- AlGaSrTe2S2 (No. 30): r²SCANh (remark: doubtful: it includes the strain energy of another functional's geometry) excess enthalpy over a mechanical mixture of P4/nbm SrGaAlTe4 and P4/nbm SrGaAlS4 51.52 meV per atom
- Sr2Ga2Al2Te5S3 (P1): HSE06 (remark: doubtful: it includes the strain energy of another functional's geometry) excess enthalpy over a mechanical mixture of P4/nbm SrGaAlTe4 and P4/nbm SrGaAlS4 37.80 meV per atom